DFT results

VCaSiO₅ (space group C2/c) | GGA-PBEsol | t_max (frontier d bands): 0.438 eV | variation in orbital energy among the frontier d orbitals: 0.56 eV | bandwidth W of the frontier d manifold: 1.89 eV | electronic dimensionality from the connectivity of the dominant hopping integrals: 1
VP2O7 (space group Fdd2) | GGA-PBEsol | t_max (frontier d bands): 0.034 eV | variation in orbital energy among the frontier d orbitals: 0.00 eV | W (frontier d band): 0.36 eV | electronic dimensionality from the connectivity of the dominant hopping integrals: 3